According to RPBE//rev-vdW-DF2, H* on EtCp-precovered Ru(0001) (1.3 EtCp/nm²) (supercell area of 1.59 nm²) (remark: the same calculation in rev-vdW-DF2 missed its lab check on clean surfaces; the clean surface's cell may differ in width) has a change in adsorption energy relative to the clean surface (positive = weaker binding) of 0.24 eV.
At the r2SCAN+rVV10//rev-vdW-DF2 level, additional H adatom on Mo(110) already carrying 9.1 H atoms/nm² (supercell area of 1.75 nm²) (remark: the same calculation in rev-vdW-DF2 missed its lab check on clean surfaces; the clean surface's cell may differ in width) shows a change in adsorption energy relative to the clean surface (positive = weaker binding) of -0.06 eV.